First-principles data

Task: estimate the HSE06 result for SrCu2SiS3Se (P1) (+0.8% biaxial strain in the (001) plane).
Answer: theoretical lowest direct bandgap 2.622 eV